{"formula": "Se16O31", "sg": "P1, No. 1", "xc": "G₀W₀@r2SCAN, before the exciton", "calculated G0W0 band gap without excitonic effects [eV]": 2.54}
{"formula": "Zr9SnTe17", "sg": "P3m1, No. 156", "xc": "DFT (r2SCAN)", "ΔE_f [eV/atom]": -1.0}
{"formula": "Sn3VMo3SbO16", "sg": "P21/m", "xc": "DFT (r2SCAN)", "ΔE_f [eV/atom]": -1.9}
{"formula": "Ag2CuTaTe4", "sg": "P-42m", "case": "(001) surface", "xc": "DFT (r2SCAN)", "surface energy γ [J m-2]": 0.3}
{"formula": "B5C2N5", "sg": "Pmma, No. 51", "xc": "DFT (r2SCAN)", "ΔE_f [eV/atom]": -1.1}
{"formula": "Sb4PoTe2", "sg": "R-3m, No. 166", "xc": "r2SCAN+D4", "calculated density [g/cc]": 6.95, "D(E_F) [per eV per atom]": 0.039}
{"formula": "Rb2BaAu4", "sg": "Immm, No. 71", "xc": "DFT (r2SCAN)", "modulus of elasticity in shear [GPa]": 9, "E [GPa]": 24}
{"formula": "Ag13Zn2(0 0 1)", "sg": "P-1, No. 2", "xc": "DFT (r2SCAN)", "surface energy γ [J m-2]": 1.0}
{"formula": "TaOsIr", "sg": "Pnma", "case": "(010) surface", "xc": "DFT (r2SCAN)", "work function Φ [eV]": 5.0}
{"formula": "Ba2RhTaO6", "sg": "Fm-3m, No. 225", "xc": "DFT (r2SCAN)", "calculated density [g/cc]": 8.18, "energy relative to competing phases [meV/atom]": 17, "energy of cohesion [eV/atom]": 6.19}
{"formula": "ε-Cu15Si4", "xc": "DFT (r2SCAN)", "modulus of elasticity in shear [GPa]": 63, "E [GPa]": 168}
{"formula": "CaGe", "sg": "I41/amd, No. 141", "xc": "DFT (r2SCAN)", "V/N [Å³ per atom]": 25}
{"formula": "La2SnO2S3", "sg": "Pnma, No. 62", "xc": "hybrid DFT (HSE06)", "calculated electronic band gap [eV]": 2.8}
{"formula": "Sr8SiBi2Te3", "sg": "C2", "case": "neutral Te vacancy", "xc": "r2SCAN+rVV10", "total magnetic moment difference (cell with one vacancy minus perfect cell) [Bohr magnetons]": 0.00}
{"formula": "Mn2AsTe", "sg": "P-6m2, No. 187", "xc": "DFT (r2SCAN)", "ΔE_f [eV/atom]": -0.4}
{"formula": "MgCr2O7", "sg": "R-3m, No. 166", "xc": "DD-r2SCANH", "offset of the lowest direct gap above the band gap computed with DD-r²SCANH [eV]": 0.04}
{"formula": "NiGaSn", "sg": "R-3m, No. 166", "xc": "DFT (r2SCAN)", "ΔE_f [eV/atom]": -0.2}
{"formula": "Mg3In2Cl8", "sg": "R-3m", "xc": "a learned potential, on slabs that it relaxed and DFT didn't", "⟨γ⟩_Wulff (MLIP-relaxed slabs, not DFT-relaxed) [J m-2]": 0.16, "fractional contribution of the dominant facet family to the Wulff surface area, using MLFF-relaxed rather than DFT-relaxed slabs [%]": 53, "flatness of the Wulff polyhedron based on surface slabs relaxed only with a machine-learned force field": 2.54, "Wulff shape elongation (MLIP-relaxed slabs, no DFT relaxation)": 1, "sphericity of the equilibrium crystal shape from slabs relaxed with a machine-learning potential rather than DFT": 0.79}
{"formula": "VSn3", "sg": "P42/mnm, No. 136", "xc": "DFT (PBEsol)", "bulk modulus K [GPa]": 84}
{"formula": "ZrNi2Si2", "sg": "I4/mmm, No. 139", "xc": "DFT (r2SCAN)", "calculated density [g/cc]": 6.48, "energy relative to competing phases [meV/atom]": -43, "energy of cohesion [eV/atom]": 5.70, "D(E_F) [per eV per atom]": 0.51}
{"formula": "Ni4Zn3Ge(1 1 0)", "sg": "Im-3m, No. 229", "xc": "RPBE", "remark": "on the NiZn side of (110), C next to Ni, O to Ni and Zn", "RPBE activation energy for CO2 dissociation from the gas phase [eV]": 1.2, "CO2 dissociation TS energy (RPBE) [eV]": 1.20, "E_ads(dissociated CO2, adjacent fragments, RPBE) [eV]": 0.28}
{"formula": "ZnBeTe2", "sg": "Pmc21, No. 26", "xc": "DFT (r2SCAN)", "net spin moment [Bohr magnetons per atom]": 0.0}
{"formula": "NiZnAs", "sg": "F-43m, No. 216", "xc": "revTPSS", "V/N [Å³ per atom]": 15}
{"formula": "TlAg8Cu8Al15S32", "sg": "P-4, No. 81", "xc": "r2SCANh", "calculated electronic band gap [eV]": 1.7}
{"formula": "PbB2O4", "sg": "R3c, No. 161", "xc": "DFT (r2SCAN)", "calculated density [g/cc]": 5.48, "energy of cohesion [eV/atom]": 6.02, "experiment": "PbB2O4 (phase not stated): density = 5.598 g/cm³"}
{"formula": "Ru11HClO47", "sg": "P1", "xc": "rev-vdW-DF2", "V/N [Å³ per atom]": 16}
{"formula": "Pd3B", "sg": "R-3c, No. 167", "xc": "DFT (r2SCAN)", "calculated density [g/cc]": 10.37, "energy of cohesion [eV/atom]": 4.90, "D(E_F) [per eV per atom]": 0.273, "experiment": "Pd3B (Pnma): density = 10.925 g/cm³ (X-ray)"}
{"formula": "ScTi5N4", "sg": "C2/m, No. 12", "xc": "RPBE", "ΔE_H (RPBE) [eV]": -0.77}
{"formula": "LaAgBiSb3O11", "sg": "P23, No. 195", "xc": "hybrid DFT (HSE06)", "calculated electronic band gap [eV]": 2.2}
{"formula": "MgNiIr", "sg": "Cmcm, No. 63", "xc": "DFT (PBEsol)", "calculated density [g/cc]": 10.70, "energy relative to competing phases [meV/atom]": -20, "D(E_F) [per eV per atom]": 0.83}
{"formula": "TiRu4Si3", "sg": "Im-3m", "case": "(211) surface, slab: large", "xc": "DFT (r2SCAN)", "r2SCAN-calculated carbon adsorption energy ΔE_C [eV]": 2.08, "r2SCAN-calculated oxygen adsorption energy ΔE_O [eV]": -1.12, "difference in adsorption energies (C minus O) at the r²SCAN level [eV]": 3.21}
{"formula": "ScTa28Sb4Se4", "sg": "P-42m, No. 111", "xc": "DFT (r2SCAN)", "net spin moment [Bohr magnetons per atom]": 0.0}